| Crystal | System | Theory | Calculated energy gap [eV] |
|---|---|---|---|
| WRu₅ | (101̄0)-cut slab, thickness ≈ 8 Å, indexed as {11-20} in the underlying hexagonal cell | LDA | 0.00 |
| TiNiAl₂ | (001)-cut slab, ~12 Å thick, indexed on the ordered crystal's axes, outermost Al replaced by Cu | HSE06 | 0.00 |